Calculated properties

Formula; Space group; System; Functional; Remark; E_surf [J/m2]
Ta7Sb; F4132; (110) surface; r2SCAN meta-GGA; -; 2.49
Li5SiSb4; C2/m; (20-1) surface; r2SCAN meta-GGA; -; 0.37
Cs3AlO3; #12; (13-1) surface plane; r2SCAN meta-GGA; perhaps lowered by a distortion; 0.21
Ru2Be3Ge; #123; (110) surface plane; DFT (PBEsol); -; 1.76